First-principles data

We ran optPBE-vdW on monoclinic CdHg2Se3 in Cc and found that its calculated HOMO-LUMO energy gap ΔEHL is 0.000 eV. We ran PET-OMAD-S (machine-learned potential) on Ge on the S site (GeS) in 2H-TaS2 (1 out of 16) (remark: doubtful: it includes the strain energy of another functional's geometry) and found that its energy of substitution is 2.8 eV.